DFT results

r2SCAN for the defects, against the other code's G0W0 band edges predicts that stannite-type Cu2HgSiTe4 has a p-type limit of E_F − E_V(G0W0) of -0.06 eV and an n-type pinning energy below the G0W0 conduction band minimum of 0.00 eV.
r²SCAN predicts that Sc3Al8Ge [Pmmm] has a shear modulus G of 62 GPa and a tensile modulus of 152 GPa.
PBEsol, with HSE06's band energies gives 3R-boron nitride (carriers: holes) an absolute value of the Seebeck coefficient S at p = 10¹⁸ cm⁻³ (p-type, same model) of 650 μV/K and a HSE06 valence-band density-of-states mass of 6.10 m_e.
r2SCAN+rVV10 gives orthorhombic Au4SiSe4 [Pban] a ΔE_f of -0.1 eV/atom.
r2SCAN+U gives Co2V2O7 [P21/c] a theoretical direct gap E_g^dir of 2.57 eV.
r2SCAN+U gives the (2-1-13) facet of rhombohedral HgNiO3 [R-3] (no spin) a surface energy σ of 0.7 J/m^2.
r²SCAN gives rhombohedral Zr3B2C2 [R-3m] a line resistivity at 8 nm linewidth and 300 K (square cross-section, r2SCAN) of 41.8 μΩ·cm.
HSE gives monoclinic Zn2(NH2)Br3 [C2] a ΔE_f of -0.8 eV/atom.